Simulation summary

r²SCAN run on additional Cl atom in a-Ta₄N₅, in one cell, at the most stable site, with nearby atoms Ta 2.40, Ta 2.50, N 2.52, Ta 2.52, N 2.69, N 2.72, Ta 2.82, Ta 2.95 Å away (remark: a most stable site has a host atom moved to another place, and a lower one may have been missed; a learned potential made the glass) finished: lowest of the three normal-mode frequencies of chlorine in a rigid host = 263 1/cm, Cl vibrational frequency (host atoms fixed, middle of three modes) = 283 1/cm, highest of the three normal-mode frequencies of chlorine in a rigid host = 347 1/cm